Computed values

At the the study of a defect in HSE06 (with r2SCAN's lattice and size correction) level, a Ni-on-Zn substitution (Ni_Zn) in ZnMoO₄ (P2/c) shows a donor ionisation energy EC − ED calculated with HSE06 of 3.07 eV, an EA − E_VBM of the defect (HSE06) of 3.49 eV and a depth of the deepest CTL from the closest band edge (HSE06 hybrid functional) of 0.65 eV.
According to r²SCAN, the (001) surface of ZrNbB2 (Amm2) has a surface energy of 2.27 J/m2.
At the r2SCANh level, BiCd₂SbO₆ (R3) shows a calculated minimum direct band gap of 3.62 eV, a calculated Eg^SOC of 3.07 eV, a ρ of 7.91 g cm⁻³ and an energy relative to the most stable decomposition products of 29 meV atom⁻¹.
At the r²SCAN level, La₃₁Bi (Pm-3m) shows a volume of 36.3 A^3/atom.
At the r2SCANh level, Sr8Pt8PoTe7O48 (P312) shows a net magnetization of 0.00 Bohr magnetons per atom.
According to HSE06, BaAg₂SnS₄ (I-42m) has a calculated band gap of 1.20 eV. As measured, BaAg2SnS4 (orthorhombic, I222) has a band gap of 1.77 eV (single crystal).
At the r2SCAN+rVV10 level, AgTaWO₆ (R3) shows a net magnetization of 0.00 Bohr magnetons per atom.
At the r2SCAN+U level, K4MnF6 (R-3c) shows a modulus of rigidity (G) of 19 GPa and a tensile modulus of 48 GPa.
At the spin-polarised G0W0@HSE06 level, Mn₂CrSbO₆ (R3) (start: HSE06) shows a HSE06+G0W0 offset of the lowest empty d level above the conduction band minimum of 1.44 eV.
At the HSE06 level, Sc₄In₂O₉ (P-3c1) shows a calculated band gap of 5.43 eV.
According to r2SCAN+rVV10, SOF2 (P21/c) has a net magnetization of 0.00 Bohr magnetons per atom.
According to r²SCAN, the (110) surface of Ta2MoOs (Fm-3m) has an E_vac − EF of 4.72 eV.
According to r²SCAN, the BaLaMgRuO₆ (100) surface (I-4) has a surface energy of 1.25 J/m2.
According to r²SCAN, a neutral In vacancy (V_In) in CeAg₂In Heusler compound has a change in total supercell magnetisation on introducing a vacancy of 0.13 μB.
According to r²SCAN, the CdIn₂SnN₄ (110) surface (I-42m) has a surface energy of 1.52 J/m2.
At the DD-r2SCANH with spin-orbit coupling level, Ca₂ZrTiGe₂O₁₀ (P-1) shows a calculated band gap of 6.08 eV.